{"formula": "Mg3BN3", "sg": "P4/mmm", "case": "neutral Mg vacancy (5-fold site), 56-atom cell", "xc": "r2SCAN", "theoretical widest DOS gap near the Fermi level EF [eV]": 1.157, "theoretical occupied-unoccupied gap [eV]": 0.000}
{"formula": "AgZn₂Ga", "sg": "#123", "xc": "HSE06", "theoretical Eg [eV]": 0.00}
{"formula": "LuTaN₂O", "sg": "#69", "xc": "HSE06", "orientationally averaged effective hole mass (harmonic average) [m₀]": 0.345, "median optical transition energy [eV]": 6.226}
{"formula": "NaYTl2Cl6", "sg": "R-3", "xc": "r2SCAN+SOC", "remark": "doubtful: it includes the strain energy of another functional's geometry", "heat of formation [eV per atom]": -1.94}
{"formula": "MgNiO3", "sg": "R-3", "case": "(0001) surface, 18.0 Å film", "xc": "rVV10", "remark": "doubtful: it includes the strain energy of another functional's geometry", "γ_surf [J m-2]": 1.25}
{"formula": "(112̄0) WCr₃Al₂C₂ surface", "sg": "#156", "case": "5.7 Å thick film", "xc": "HSE06", "DOS within ~0.2 eV of EF [states/eV per atom]": 0.215, "spin polarization around the Fermi energy [%]": -7.92, "largest atomic spin magnetic moment [μB]": 2.645}
{"formula": "(101) VCr₄Al surface", "sg": "#123", "case": "10.9 Å thick film", "xc": "PBEsol", "WF [eV]": 4.09}
{"formula": "gamma-InSe", "sg": "R3m", "case": "Pd substituting for In (site 2 of 2), 1 in 14", "xc": "r2SCAN+rVV10", "net magnetic moment of the simulation cell (spin only) [μB]": 1, "largest atomic spin magnetic moment [μB]": 0.366}
{"formula": "(010) Sc₇Ge₂Te₂ surface", "sg": "#44", "case": "6.9 Å thick film", "xc": "r2SCAN", "mean nearest-neighbor separation [Å]": 2.756, "film thickness measured between the outermost atomic centers [Å]": 5.677, "minimum nearest-neighbour distance [Å]": 2.629}
{"formula": "Sn₃Si₄Ge₇", "sg": "#44", "case": "Pb dopant on a Si site (Pb_Si) (site 4 of 4), 1 in every 8 substituted", "xc": "HSE06", "theoretical widest DOS gap near the Fermi level EF [eV]": 0.514, "theoretical occupied-unoccupied gap [eV]": 0.514}
{"formula": "(100) Pt₂Ni₂Cu₅Al surface", "sg": "#5", "case": "4.2 Å thick film", "xc": "r2SCAN", "γ_surf [J m-2]": 1.66}
{"formula": "CaCoF₅", "sg": "#15", "case": "Bi dopant on a Ca site (Bi_Ca), 1 in every 4 substituted", "xc": "PBEsol+SOC", "remark": "not the ground state", "net magnetic moment of the simulation cell (spin only) [μB]": 14.98, "largest atomic spin magnetic moment [μB]": 3.016, "maximum absolute local orbital moment [μB]": 0.216}
{"formula": "W2MoCrN4", "sg": "P-62m", "xc": "PBEsol", "cell volume per atom [Å³/atom]": 9.4}
{"formula": "(010) CoMnS₃ surface", "sg": "#11", "case": "6.5 Å thick film", "xc": "LDA", "remark": "doubtful", "magnetization M [μB/atom]": 0.05}
{"formula": "ordered Sc₅Sb₁.₅As₁.₅", "sg": "#189", "xc": "HSE06", "DOS within ~0.4 eV of EF [states/eV per atom]": 0.593}
{"formula": "BeZnCuGaS₄", "sg": "#82", "xc": "LDA", "remark": "doubtful: it includes the strain energy of another functional's geometry", "mixing energy relative to Be₂CuGaS₄ and Zn₂CuGaS₄ in the I4̄2m structure [meV/atom]": -5.520}
{"formula": "IrNi₃CuAl₅", "sg": "#99", "xc": "MACE-MPA-0 (machine-learned potential)", "cell volume per atom [Å³/atom]": 12.6}
{"formula": "(112̄0) InGa₃PAs₃ surface", "sg": "#160", "case": "6.1 Å thick film", "xc": "HSEsol+SOC", "theoretical Eg [eV]": 0.88}
{"formula": "alpha-gallium oxide", "case": "Br dopant on an O site (Br_O), 1 in every 24 substituted", "xc": "HSE06", "remark": "doubtful: it includes the strain energy of another functional's geometry", "substitution energy [eV]": 7.68}
{"formula": "(001) lithium superoxide surface", "sg": "#61", "case": "11.0 Å thick film", "xc": "vdW-DF-cx", "electron affinity χ [eV]": 4.62}
{"formula": "MgTi₂Pd₄Zn", "sg": "#166", "case": "neutral Ti monovacancy (V_Ti), 32-atom cell, μi = μi(pure element)", "xc": "PET-OMat-S (machine-learned potential)", "E_form [eV]": 1.62}
{"formula": "(001) CaMgIn surface", "sg": "#62", "case": "8.7 Å thick film", "xc": "PBEsol", "γ_surf [J m-2]": 0.84}
{"formula": "PuZnGa", "sg": "Imma", "xc": "PET-OMat-S (machine-learned potential)", "cell volume per atom [Å³/atom]": 19.3}
{"formula": "ScIrCoIn", "sg": "F-43m", "case": "(110) surface, 4.4 Å film", "xc": "HSE06", "WF [eV]": 3.57}